Si(100)-(2×1) with every dimer capped by one NH2 and one H, the NH2 groups aligned on one side of the row, Si atom (bonded to 2 H and 2 I, and to N of the surface) of intact adsorbed SiH2I2, adsorbed at an areal density of 0.85/nm²; PBEsol ΔSCF on r²SCAN+rVV10 geometries (remark: not checked against measurements; at best metastable, as a reacted form is lower); core-level Si 2p3/2 binding-energy shift (relative to Si bonded to 2 H and 2 I in gaseous SiH2I2) -2.59 eV
ordered Hf0.5Zr0.5O2 in Pc, Ti on the Hf site next to F on the O site, polar orthorhombic phase, Hf and Zr in alternate (001) planes, charge +2, spin 1/2, on the O site with 1 Hf and 2 Zr at a mean 2.11 Å, about C1 symmetry, nucleus: Ti with 6 O at 1.88 to 2.11 Å and 1 F at 2.44 Å, part of the defect, 2.1 Å from the atom with the most spin; PBEsol on HSE06 geometries (remark: transition-metal guests' couplings missed their lab check; the orbital term is left out, and may be large); axial ⁴⁷Ti hyperfine coupling b (A∥ = a + 2b) 0.17 MHz
α-AlF3(01-12), five-coordinated site, ligand transfer F* + TiCl4 → Cl* + TiFCl3, which hands Cl to a top Al atom (originally bonded to 5 F; already with 1 Cl in place of as many F), 1.92 nm² surface cell; ωB97M-V//r²SCAN+rVV10 (remark: r2SCAN+rVV10 missed its lab check on barriers; no saddle was found; other bonds change too; the barrier may be largely the molecule's release from another site; the ligand ends on another atom); activation barrier (from the adsorbed state) 1.65 eV
decomposition of SiH2I2* to SiHI2* + H* on Co/Si-terminated CoSi(100) preloaded with 1.9 (EtCp)/nm², surface cell area 1.56 nm²; optB88-vdW//rev-vdW-DF2 (remark: not checked against measurements; it may split as it lands); reaction energy (each species adsorbed separately) -0.07 eV
magnesium at the coincidence interface joining Rh(111) to bcc Ta(110), energetically most stable site, one solute per 0.75 nm², matched 6:5 in surface cells, 19.5° rotated, Ta at -0.4% and -2.4% strain; r2SCAN meta-GGA (remark: an idealized interface, with no sites tried inside the Ta); shortest Mg-Rh distance from the solute 2.68 Å; Bader charge of the Mg solute 1.61 e; Voronoi volume of the Mg solute 14.3 Å³
the gas-phase silylation Co(CH2CHCH2)(CO)3 + Si2Cl6 → Co(SiCl3)(CO)3 + SiCl3CH2CHCH2; PBE0-D3(BJ)//ωB97X-D3(BJ) (remark: not checked against measurements; an atom bridges the metal and another atom in the product); reaction enthalpy at 298 K 0.1 kJ/mol
tetragonal rutile SnO2, Au on the Sn site, charge -1, spin 1, about D2h symmetry, nucleus: O with 2 Sn at 2.02 Å and 1 Au at 2.13 Å, 2.13 Å from the atom with the most spin, mean of 2 alike; HSE06 hybrid DFT (remark: the ground state is unsure); net p spin on the atom (in its PAW sphere) 0.105 electrons
alpha-Ga2O3 in R-3c, Zn on the Ga site, orientation-averaged, defect charge +1, spin moment 2 μB, neglecting scattering by free electrons and holes; PBEsol (partly with r²SCAN force constants) + T-matrix and Boltzmann transport (remark: the same calculation in r2SCAN missed its lab check on dopants that give free carriers; the defect's scattering is probably a little low; leaves out scattering by the defect's spin or reorientation; the change in the bonds probably reaches beyond the atoms calculated; sensitive to a small gap between the defect's levels); lattice thermal conductivity at 300 K (1e17 defects/cm³) 15.3 W/(m K); lattice thermal conductivity at 300 K (1e18 defects/cm³) 15.2 W/(m K); lattice thermal conductivity at 300 K (1e19 defects/cm³) 15.1 W/(m K); lattice thermal conductivity at 300 K (1e20 defects/cm³) 14.1 W/(m K); lattice thermal conductivity at 300 K (1e21 defects/cm³) 9.81 W/(m K)